{"formula": "Co-Pt-Ni compound Co₆PtNi", "sg": "Pmm2", "xc": "EAM (force field)", "average volume per atom [Å^3/atom]": 11.4}
{"formula": "Mo-Pd-Pt compound MoPdPt", "sg": "Cmmm", "xc": "HSE06", "average volume per atom [Å^3/atom]": 14.9}
{"formula": "Pb₃Ni₂O₅ (lead nickel oxide)", "sg": "Cmmm", "xc": "r2SCAN", "average volume per atom [Å^3/atom]": 14.6}
{"formula": "Ni-Cu-Zn compound Ni₃Cu₂Zn₃", "sg": "Immm", "case": "+1.5% biaxial strain in the (001) plane", "xc": "PET-OMat-S (machine-learned potential)", "average volume per atom [Å^3/atom]": 12.2}
{"formula": "Na₄ZnSb₂ (sodium zinc antimonide)", "sg": "R3̄m", "xc": "HSE06", "average volume per atom [Å^3/atom]": 32.7}
{"formula": "Sr₂FeCrSe₆ (strontium iron chromium selenide)", "sg": "Fm3̄m", "case": "at 8 GPa", "xc": "MACE-MPA-0 (machine-learned potential)", "average volume per atom [Å^3/atom]": 20.9}
{"formula": "Ni₄BiSn₂Sb (nickel bismuth tin antimonide)", "sg": "I4/mmm", "xc": "SOGGA11", "average volume per atom [Å^3/atom]": 19.5}
{"formula": "Ti2BiAs", "sg": "R-3m", "xc": "r2SCAN+rVV10", "average volume per atom [Å^3/atom]": 20.1}